Computed values

A15 V3Ge (Pm-3n), sheared by +1.12% between the [001] and [110] axes
functional: LDA
D(E) averaged from about 0.2 eV below to about 0.2 eV above EF: 1.553 states/eV per atom
elastic strain energy: 0.200 meV atom⁻¹
stress in shear: 0.663 GPa

Mn3Co5Ni2 (P3m1), fixed Mn3Co5Pd2 cell
functional: PBEsol
remark: doubtful
D(E) averaged from about 0.2 eV below to about 0.2 eV above EF: 1.390 states/eV per atom
largest local spin magnetic moment μ_spin: 1.735 μ_B

V2Pt3Zn (P4/mmm), +0.8% (110) biaxial strain
functional: WC
D(E) averaged from about 0.2 eV below to about 0.2 eV above EF: 0.609 states/eV per atom

Pb3ZnSTe3 (R3m), fixed Hg3ZnSTe3 cell
functional: TASK
D(E) averaged from about 0.2 eV below to about 0.2 eV above EF: 0.232 states/eV per atom